Computed values

r2SCAN gives Mn4Fe (I4/m) a formation enthalpy of 0.03 eV atom⁻¹.